triclinic KAgIBr6 (P1)
functional: r2SCAN+rVV10
net spin moment: 0.00 μB/atom